Crystal, Space group, System, Theory, Result
G-phase Hf6Co7Al16, -, "neutral vacancy on the Co sublattice, Co-rich chemical potentials", r2SCAN, ΔEf 1.40 eV
La3SbN2, Pmmn, (111) surface, r2SCAN, surface energy σ 0.76 J m-2